Computed values

Formula	Symmetry	Case	Functional	Remark	Result
potassium monouranate (K2UO4)	I4/mmm, No. 139	K vacancy	r²SCAN with HSE06 band edges	-	unpaired electrons (charge +1) 0.00; unpaired electrons (charge 0) 1; unpaired electrons (charge -1) 0.00
Sc2Sr3O6	I4/mmm, No. 139	F-on-O substitution, site 8g at 0 0.5 0.08	r²SCAN with HSE06 band edges	further charges may be stable	unpaired electrons (charge +1) 0.00; unpaired electrons (charge 0) 1